Computed values

Calculations on MgTaIrZn (F4̄3m, No. 216) with RPA@r²SCAN yield a heat of formation of -0.34 eV atom⁻¹.

With PET-MAD-S 1.6 (machine-learned potential), we obtain for BaGeF6 (R-3) (remark: without LO-TO splitting) an ω_max(Γ) of 617 cm^-1.